We ran vdW-DF3-opt1 on Hf substituting for Ti (15-fold site) in Ti5Sn3 (P63/mcm) (1 in 20) and found that its N(E) within ~0.4 eV of E$_F$ is 0.946 states/eV per atom.